DFT results

With r2SCAN ΔSCF on r2SCAN+rVV10 geometries, we obtain for a surface Ta atom (bonded to H and 3 N, and to C of the adsorbate; level with the adsorbate-free surface's top heavy atom) beside reacted SiMe3(NMe2) (split into C4H12NSi (on Ta), CH2 (on Ta) and H (on Ta)) on bare θ-TaN(0001), ending in Ta (surface coverage 1.12 nm⁻²) (remark: its lab check passed, but had no case like this; the surface is metastable, as it has a lower form; other products may be lower) a core-level Ta 4f7/2 binding-energy shift (relative to the substrate's own line) of -0.70 eV, an initial-state part of the Ta 4f7/2 shift (relative to the substrate's own line) of -0.31 eV and a final-state (screening) part of the Ta 4f7/2 shift (relative to the substrate's own line) of -0.39 eV.

With DFT-r2SCAN, we obtain for platinum diffusion by exchange with a vacancy in Pd2Si (P-62m, hexagonal) (substitutional on the Pd site, paired with V_Pd) (remark: not checked against measurements; activation energies built on it missed their lab check) a migration barrier (along [001]) of 1.07 eV, a upper bound on the migration barrier (in all three dimensions) of 1.30 eV and a top of the highest hop in which the guest moves (above the lowest guest-vacancy pair) of 1.05 eV.